Q: What does r2SCAN give for MgCd4O5 (R-3m)?
A: The shear modulus is 60 GPa and the Young's modulus is 159 GPa.

Task: estimate the r2SCAN result for MnVO4 (C2/c).
Answer: shear modulus 50 GPa and Young's modulus 123 GPa